DFT results

We ran DFT-PBEsol on a single Ru adatom on the Ru_0.75Si_0.25 surface alloy on Ru(0001) (alloyed in the top layer only) (remark: the same calculation in r2SCAN+rVV10 missed its lab check on metal adatoms; the added element's arrangement is assumed) and found that its adatom adsorption energy, E_ads = E(slab+atom) − E(slab) − E(atom) is -6.453 eV.